With DFT (r2SCAN), we obtain for NdScGe (space group #139) a crystal density of 5.84 g/cc, an E_hull (compound itself excluded from the hull) of -47 meV/atom and a DOS at the Fermi level of 0.49 per eV per atom.
Calculations on Mn2AgZn9 (space group #123) with DFT (r2SCAN) yield a crystal density of 7.85 g/cc, an E_hull (compound itself excluded from the hull) of 15 meV/atom, an E_coh of 1.95 eV per atom and a DOS at the Fermi level of 0.29 per eV per atom.
Calculations on Sc4MgIn3 (space group #139) (spin polarisation off) with DFT (r2SCAN) yield a crystal density of 5.09 g/cc, an E_coh of 3.57 eV per atom and a DOS at the Fermi level of 1.008 per eV per atom.
Calculations on Al4V2O9 (space group #165) with r²SCAN+U yield a crystal density of 4.33 g/cc and an E_hull (compound itself excluded from the hull) of 22 meV/atom.
With r²SCAN+rVV10, we obtain for AgCuZnSiTe4 (space group #82) a crystal density of 5.81 g/cc, an E_hull (compound itself excluded from the hull) of 3 meV/atom and an E_coh of 3.18 eV per atom.
Calculations on In2Se (space group P-3m1) with HSE06+D3 yield a crystal density of 6.63 g/cc and an E_hull (compound itself excluded from the hull) of 77 meV/atom. Measurements on In2Se (phase not stated) find a density of 6.17 g/cm³.
With DFT (r2SCAN), we obtain for fcc Fe23B6 a crystal density of 7.44 g/cc, an E_hull (compound itself excluded from the hull) of 33 meV/atom, an E_coh of 5.10 eV per atom and a DOS at the Fermi level of 0.51 per eV per atom. When Fe23B6 (Fm-3m) is measured, the density is 7.38 g/cm³ (theoretical density).
With DFT (r2SCAN), we obtain for YAl7N8 (space group #8) a crystal density of 3.59 g/cc, an E_hull (compound itself excluded from the hull) of 154 meV/atom and an E_coh of 5.75 eV per atom.